Calculated properties

elementary step RuO4* → RuO3* + O* on NH-covered Ru(10-15) with 8.9 preadsorbed NH per nm², cell cross-section 1.35 nm^2 by harmonic transition-state theory on rev-vdW-DF2 (remark: this method missed its lab check on clean surfaces' barriers; the layer rearranges into a higher form than its reference, and a lower one may exist; no saddle, as the path falls straight to the products; may be too fast, as any rise to the separated fragments isn't counted; further bonds break past the saddle) => log10(kf/s⁻¹) at 200 °C 9.9, log10(kf/s⁻¹) at 300 °C 10.3, log10(kf/s⁻¹) at 400 °C 10.6, common logarithm of the reaction probability per surface collision from the gas phase at 300 °C, layer blocking not included 0.0
CO* dissociation to C* and O* on Ir(111) at a precoverage of 3.9 CO nm⁻², cell cross-section 1.03 nm^2 by harmonic transition-state theory on RPBE//rev-vdW-DF2 => log10(kf/s⁻¹) at 200 °C -24.3, log10(kf/s⁻¹) at 300 °C -18.0, log10(kf/s⁻¹) at 400 °C -13.5, lg(k_rev/s⁻¹) at 300 °C, site-normalised, unit coverages -3.2, common logarithm of the reaction probability per surface collision from the gas phase at 300 °C, layer blocking not included -22.1
reaction Rh(cod)(Cp)* → Rh(cyclo[CCHCHCHCH])(cod)* + H* on Rh(211) precovered with 7.9 O per nm², 1.78 nm² cell, cod: 1,5-cyclooctadiene by harmonic transition-state theory on rev-vdW-DF2 (remark: this method missed its lab check on clean surfaces' barriers; the surface itself rearranges; the layer rearranges into a higher form than its reference, and a lower one may exist; an adsorbate's ring lies on the surface, and has nearly left its metal; may be too fast, as any rise to the separated fragments isn't counted) => log10(kf/s⁻¹) at 200 °C 3.7, log10(kf/s⁻¹) at 300 °C 5.5, log10(kf/s⁻¹) at 400 °C 6.8
reaction Mo(PhEt)* → Mo* + PhEt* on Mo(110), PhEt: ethylbenzene by harmonic transition-state theory on RPBE//rev-vdW-DF2 (remark: an adsorbate's ring lies on the surface, and has nearly left its metal) => log10(kf/s⁻¹) at 200 °C 8.0, log10(kf/s⁻¹) at 300 °C 8.8, log10(kf/s⁻¹) at 400 °C 9.5
cleavage of H2O* into OH* and H* on Al/Cu-terminated η2-CuAl(001) (setting with b shortest and a longest) by harmonic transition-state theory on optB88-vdW//rev-vdW-DF2 (remark: the same calculation in rev-vdW-DF2 missed its lab check on barriers) => log10(kf/s⁻¹) at 200 °C 10.7, log10(kf/s⁻¹) at 300 °C 11.1, log10(kf/s⁻¹) at 400 °C 11.3, lg(k_rev/s⁻¹) at 300 °C, site-normalised, unit coverages 1.1, log10 of the probability of reaction per surface impingement from the gas at 300 °C 0.0